Simulation summary

InSnGeTe (space group R-3m) by r²SCAN+rVV10 -> volume per atom 32.1 Å³/atom
MgWPt8 (space group P4/m) by PBE -> volume per atom 15.7 Å³/atom
H2SiO (space group I-4) by r²SCAN+D4 -> total magnetic moment per atom 0.00 μB per atom
LiMg2AlS4 (space group Pmn21) by r²SCAN -> total magnetic moment per atom 0.00 μB per atom